Computed values

r²SCAN+rVV10 on r²SCAN geometries predicts that cleavage through a sheet of Be on Cu sites in the (100) plane of Cu [Fm-3m] (3.92 Be per nm² or 1 per 4 primitive cells of the plane, neutral cell, cut between atomic planes 1.79 Å apart) (remark: not checked against measurements) has a change in the rigid work of separation per Be atom (from the pure crystal's) of 0.12 eV, a peak traction (in rigid separation, estimated at r2SCAN's peak opening) of 25.4 GPa and a relative change in the peak traction (from the pure crystal's, estimated at r2SCAN's peak opening) of 0.7 %.